First-principles data

Q: What does hybrid DFT (HSE06) give for monoclinic Ga2Ge2O7 (P2/m)?
A: The calculated band gap is 3.83 eV.

Q: What does hybrid DFT (HSE06) give for trigonal NaSrAlH2F4 (P321)?
A: The calculated band gap is 4.87 eV.